First-principles data

When monoclinic In-Cu-Au-Sn compound InCu3Au4Sn4(100) surface (space group C2/m) (thickness t = 19.9 Å) is calculated with rev-vdW-DF2 (remark: doubtful: it includes the strain energy of another functional's geometry), the surface energy γ is 0.6 J/m². When the (10-10) surface of Co2Ag (space group P-3m1) (4.5 Å film) is calculated with EAM (force field), the surface energy γ is 1.4 J/m². We ran SevenNet-l3i5 (machine-learned potential) on tetragonal Pt-Au-Zn compound Pt3AuZn4(110) surface (space group P4/mmm) (thickness t = 6.0 Å) and found that its surface energy γ is 1.4 J/m². We ran PET-MAD-S 1.6 (machine-learned potential) on monoclinic V-Mo compound VMo2(001) surface (space group C2/m) (thickness t = 17.4 Å) and found that its surface energy γ is 3.0 J/m².